Simulation summary

formula & symmetry & case & method & remark & Cd 3d core-level shift (CLS) referenced to the ideal bulk crystal [eV] & initial-state Cd 3d binding-energy shift with respect to the pristine crystal [eV] & final-state relaxation contribution to the Cd 3d BE shift from the perfect-lattice value [eV] \\
\hline
zinc-blende CdTe & F-43m & As on Te's site next to a vacancy of Te, charge +1, atom: Cd with 1 As at 2.54 Å and 2 Te at 2.81 Å, 2.5 Å from the defect & r²SCAN ΔSCF & such values missed their lab check, which had only other elements & 0.26 & 0.22 & 0.04 \\